{"formula": "GeSe", "sg": "C2/m", "case": "carriers: electrons", "xc": "HSE06", "electron mass in HSE06, in the lightest direction [mₑ]": 0.12, "electron mass in HSE06, in the heaviest direction [mₑ]": 2.56, "assured density-of-states mass of the electrons in HSE06 [mₑ]": 0.42, "complexity factor of the electrons in HSE06": 3.6, "assured complexity factor of the electrons in HSE06": 3.6, "least vertical distance from the electrons' band to the next, near its edge, in HSE06 [eV]": 0.49}
{"formula": "NaBiSe2", "sg": "P4_12_12", "case": "carriers: electrons", "xc": "HSE06", "electron mass in HSE06, in the lightest direction [mₑ]": 0.18, "electron mass in HSE06, in the heaviest direction [mₑ]": 13.08, "density-of-states mass of the electrons in HSE06 [mₑ]": 0.94, "assured density-of-states mass of the electrons in HSE06 [mₑ]": 0.94, "complexity factor of the electrons in HSE06": 6.5, "assured complexity factor of the electrons in HSE06": 6.5}
{"formula": "SnICl", "sg": "Pnma", "case": "carriers: electrons", "xc": "HSE06", "electron mass in HSE06, in the lightest direction [mₑ]": 0.26, "electron mass in HSE06, in the heaviest direction [mₑ]": 2.39, "assured density-of-states mass of the electrons in HSE06 [mₑ]": 1.41, "complexity factor of the electrons in HSE06": 4.4, "assured complexity factor of the electrons in HSE06": 4.4, "least vertical distance from the electrons' band to the next, near its edge, in HSE06 [eV]": 0.00}
{"formula": "In2TeS5", "sg": "Pnma", "case": "carriers: electrons", "xc": "HSE06", "electron mass in HSE06, in the lightest direction [mₑ]": 0.26, "electron mass in HSE06, in the heaviest direction [mₑ]": 12.5, "assured density-of-states mass of the electrons in HSE06 [mₑ]": 1.29, "complexity factor of the electrons in HSE06": 3.4, "assured complexity factor of the electrons in HSE06": 3.4, "least vertical distance from the electrons' band to the next, near its edge, in HSE06 [eV]": 0.00}
{"formula": "SiTeSe", "sg": "P2_1/c", "case": "carriers: electrons", "xc": "HSE06", "electron mass in HSE06, in the lightest direction [mₑ]": 0.74, "electron mass in HSE06, in the heaviest direction [mₑ]": 1.26, "assured density-of-states mass of the electrons in HSE06 [mₑ]": 1.73, "complexity factor of the electrons in HSE06": 2.7, "assured complexity factor of the electrons in HSE06": 2.7, "least vertical distance from the electrons' band to the next, near its edge, in HSE06 [eV]": 0.00}
{"formula": "Li2HgTe2", "sg": "Fdd2", "case": "carriers: both", "xc": "HSE06", "electron mass in HSE06, in the lightest direction [mₑ]": 0.21, "electron mass in HSE06, in the heaviest direction [mₑ]": 0.38, "assured density-of-states mass of the electrons in HSE06 [mₑ]": 0.23, "complexity factor of the electrons in HSE06": 0.9, "assured complexity factor of the electrons in HSE06": 0.9, "least vertical distance from the electrons' band to the next, near its edge, in HSE06 [eV]": 0.09}
{"formula": "ottemannite tin sesquisulfide", "case": "carriers: electrons", "xc": "HSE06", "electron mass in HSE06, in the lightest direction [mₑ]": 0.44, "electron mass in HSE06, in the heaviest direction [mₑ]": 1.97, "density-of-states mass of the electrons in HSE06 [mₑ]": 2.38, "assured density-of-states mass of the electrons in HSE06 [mₑ]": 1.60, "complexity factor of the electrons in HSE06": 7.5, "assured complexity factor of the electrons in HSE06": 3.8}
{"formula": "Zn3InPTe3", "sg": "R3m", "case": "carriers: both", "xc": "HSE06", "electron mass in HSE06, in the lightest direction [mₑ]": 0.11, "electron mass in HSE06, in the heaviest direction [mₑ]": 0.19, "density-of-states mass of the electrons in HSE06 [mₑ]": 0.12, "assured density-of-states mass of the electrons in HSE06 [mₑ]": 0.12, "complexity factor of the electrons in HSE06": 0.9, "assured complexity factor of the electrons in HSE06": 0.9}
{"formula": "Sb2SeS2", "sg": "Pnma", "case": "carriers: electrons", "xc": "HSE06", "electron mass in HSE06, in the lightest direction [mₑ]": 0.17, "electron mass in HSE06, in the heaviest direction [mₑ]": 6.38, "assured density-of-states mass of the electrons in HSE06 [mₑ]": 1.51, "complexity factor of the electrons in HSE06": 7, "assured complexity factor of the electrons in HSE06": 7, "least vertical distance from the electrons' band to the next, near its edge, in HSE06 [eV]": 0.00}
{"formula": "BePt2S3", "sg": "I-4m2", "case": "carriers: both", "xc": "HSE06", "electron mass in HSE06, in the lightest direction [mₑ]": 0.37, "electron mass in HSE06, in the heaviest direction [mₑ]": 0.50, "assured density-of-states mass of the electrons in HSE06 [mₑ]": 0.70, "complexity factor of the electrons in HSE06": 2, "assured complexity factor of the electrons in HSE06": 2, "least vertical distance from the electrons' band to the next, near its edge, in HSE06 [eV]": 1.47}
{"formula": "HgPt3S4", "sg": "P2_1/c", "case": "carriers: electrons", "xc": "HSE06", "electron mass in HSE06, in the lightest direction [mₑ]": 0.44, "electron mass in HSE06, in the heaviest direction [mₑ]": 1.10, "assured density-of-states mass of the electrons in HSE06 [mₑ]": 1.43, "complexity factor of the electrons in HSE06": 3.7, "assured complexity factor of the electrons in HSE06": 3.4, "least vertical distance from the electrons' band to the next, near its edge, in HSE06 [eV]": 0.04}
{"formula": "molybdenum diselenide", "sg": "P6_3mc", "case": "carriers: electrons", "xc": "HSE06", "electron mass in HSE06, in the lightest direction [mₑ]": 0.57, "electron mass in HSE06, in the heaviest direction [mₑ]": 0.63, "assured density-of-states mass of the electrons in HSE06 [mₑ]": 1.89, "complexity factor of the electrons in HSE06": 5.6, "assured complexity factor of the electrons in HSE06": 5.5, "least vertical distance from the electrons' band to the next, near its edge, in HSE06 [eV]": 0.02}
{"formula": "Sr3In(BO3)3", "sg": "R-3", "case": "carriers: electrons", "xc": "HSE06", "electron mass in HSE06, in the lightest direction [mₑ]": 0.54, "electron mass in HSE06, in the heaviest direction [mₑ]": 0.63, "density-of-states mass of the electrons in HSE06 [mₑ]": 0.58, "assured density-of-states mass of the electrons in HSE06 [mₑ]": 0.58, "complexity factor of the electrons in HSE06": 1, "assured complexity factor of the electrons in HSE06": 1}
{"formula": "LiSr6Al6SbO18", "sg": "R-3", "case": "carriers: electrons", "xc": "HSE06", "electron mass in HSE06, in the lightest direction [mₑ]": 0.47, "electron mass in HSE06, in the heaviest direction [mₑ]": 0.49, "density-of-states mass of the electrons in HSE06 [mₑ]": 0.47, "assured density-of-states mass of the electrons in HSE06 [mₑ]": 0.47, "complexity factor of the electrons in HSE06": 1, "assured complexity factor of the electrons in HSE06": 1}
{"formula": "RbNaNb2Se4", "sg": "P6_3/mmc", "case": "carriers: electrons", "xc": "HSE06", "electron mass in HSE06, in the lightest direction [mₑ]": 0.53, "electron mass in HSE06, in the heaviest direction [mₑ]": 1.41, "assured density-of-states mass of the electrons in HSE06 [mₑ]": 4.04, "complexity factor of the electrons in HSE06": 9.5, "assured complexity factor of the electrons in HSE06": 9.3, "least vertical distance from the electrons' band to the next, near its edge, in HSE06 [eV]": 0.00}
{"formula": "ScAsSe2S", "sg": "P63/m", "case": "carriers: electrons", "xc": "HSE06", "electron mass in HSE06, in the lightest direction [mₑ]": 0.20, "electron mass in HSE06, in the heaviest direction [mₑ]": 5.37, "assured density-of-states mass of the electrons in HSE06 [mₑ]": 1.88, "complexity factor of the electrons in HSE06": 6.3, "assured complexity factor of the electrons in HSE06": 6.3, "least vertical distance from the electrons' band to the next, near its edge, in HSE06 [eV]": 0.01}
{"formula": "Hf2OS3", "sg": "P2_1/m", "case": "carriers: electrons", "xc": "HSE06", "electron mass in HSE06, in the lightest direction [mₑ]": 0.26, "assured density-of-states mass of the electrons in HSE06 [mₑ]": 2.28, "complexity factor of the electrons in HSE06": 9.3, "assured complexity factor of the electrons in HSE06": 5.6, "least vertical distance from the electrons' band to the next, near its edge, in HSE06 [eV]": 0.03, "least vertical distance from the electrons' band to the next, near its edge, in HSE06, up to 5 eV [eV]": 0.03}
{"formula": "Sb2OS2", "sg": "Pnma", "case": "carriers: electrons", "xc": "HSE06", "electron mass in HSE06, in the lightest direction [mₑ]": 0.34, "electron mass in HSE06, in the heaviest direction [mₑ]": 1.78, "assured density-of-states mass of the electrons in HSE06 [mₑ]": 0.68, "complexity factor of the electrons in HSE06": 1.3, "assured complexity factor of the electrons in HSE06": 1.3, "least vertical distance from the electrons' band to the next, near its edge, in HSE06 [eV]": 0.22}
{"formula": "Ag2Nb3S5F", "sg": "P6_3cm", "case": "carriers: both", "xc": "HSE06", "electron mass in HSE06, in the lightest direction [mₑ]": 0.25, "electron mass in HSE06, in the heaviest direction [mₑ]": 0.61, "assured density-of-states mass of the electrons in HSE06 [mₑ]": 0.91, "complexity factor of the electrons in HSE06": 3.2, "assured complexity factor of the electrons in HSE06": 3.2, "least vertical distance from the electrons' band to the next, near its edge, in HSE06 [eV]": 0.25}
{"formula": "ScSbSe2S", "sg": "Pnma", "case": "carriers: electrons", "xc": "HSE06", "electron mass in HSE06, in the lightest direction [mₑ]": 0.44, "electron mass in HSE06, in the heaviest direction [mₑ]": 3.24, "assured density-of-states mass of the electrons in HSE06 [mₑ]": 1.36, "complexity factor of the electrons in HSE06": 2, "assured complexity factor of the electrons in HSE06": 2, "least vertical distance from the electrons' band to the next, near its edge, in HSE06 [eV]": 0.00}
{"formula": "In4O5(NO3)2", "sg": "C2/c", "case": "carriers: electrons", "xc": "HSE06", "electron mass in HSE06, in the lightest direction [mₑ]": 0.36, "electron mass in HSE06, in the heaviest direction [mₑ]": 1.19, "density-of-states mass of the electrons in HSE06 [mₑ]": 0.51, "assured density-of-states mass of the electrons in HSE06 [mₑ]": 0.51, "complexity factor of the electrons in HSE06": 1.1, "assured complexity factor of the electrons in HSE06": 1.1}
{"formula": "CaPbSe2", "sg": "I41/amd", "case": "carriers: both", "xc": "HSE06", "electron mass in HSE06, in the lightest direction [mₑ]": 0.15, "electron mass in HSE06, in the heaviest direction [mₑ]": 16.51, "density-of-states mass of the electrons in HSE06 [mₑ]": 1.21, "assured density-of-states mass of the electrons in HSE06 [mₑ]": 1.21, "complexity factor of the electrons in HSE06": 12.0, "assured complexity factor of the electrons in HSE06": 12.0}
{"formula": "BaIn2P2", "sg": "P6_3/mmc", "case": "carriers: electrons", "xc": "HSE06", "electron mass in HSE06, in the lightest direction [mₑ]": 0.16, "electron mass in HSE06, in the heaviest direction [mₑ]": 0.19, "assured density-of-states mass of the electrons in HSE06 [mₑ]": 0.11, "complexity factor of the electrons in HSE06": 0.9, "assured complexity factor of the electrons in HSE06": 0.9, "least vertical distance from the electrons' band to the next, near its edge, in HSE06 [eV]": 0.01}
{"formula": "CaInGaO4", "sg": "Pnma", "case": "carriers: electrons", "xc": "HSE06", "electron mass in HSE06, in the lightest direction [mₑ]": 0.28, "electron mass in HSE06, in the heaviest direction [mₑ]": 0.33, "density-of-states mass of the electrons in HSE06 [mₑ]": 0.30, "assured density-of-states mass of the electrons in HSE06 [mₑ]": 0.30, "complexity factor of the electrons in HSE06": 1, "assured complexity factor of the electrons in HSE06": 1}